DFT results

At the PBEsol on HSE06 geometries level, an interstitial W atom (W_i) in ZB gallium arsenide (charge +3, spin 3/2, about Td symmetry, nucleus: As with 4 Ga at 2.45 to 2.47 Å, 6.33 Å from the atom with the most spin, mean of 24 alike) (remark: the isotropic part lacks core polarization; in a test radical the isotropic part was over 25% off the all-electron value) shows an isotropic ⁷⁵As hyperfine coupling a of 0.69 MHz and an axial ⁷⁵As hyperfine coupling b (A∥ = a + 2b) of 0.55 MHz.